DFT results

We ran Boltzmann equation in PET-MAD, on a structure that the potential relaxed and DFT didn't on rhombohedral Ba6HfNb4O18 (R-3m, #166) (temperature: 600) and found that its coherence (tunnelling) conductivity normalised to total κ_L at 600 K (BTE, MLIP force constants) is 37.90 %, its four-phonon scattering rate normalized to the total rate for heat-carrying phonons at 600 K (BTE with MLP force constants) is 10.8 %, its phonon mean free path at 50% cumulative lattice thermal conductivity at 600 K (BTE, machine-learning potential) is 6.0 nm, its a-axis lattice thermal conductivity at 600 K (BTE, machine-learned potential) is 1.88 W/(m K), its lattice contribution to the thermal conductivity along b at 600 K (Boltzmann transport, ML interatomic potential) is 1.88 W/(m K) and its κ_L along c at 600 K (MLIP-BTE) is 1.56 W/(m K).